- BeCd5S4Te2 [P3m1, #156]: SCAN (remark: doubtful: the gap is so narrow that the bands may be crossed or inverted) calculated direct band gap 0.109 eV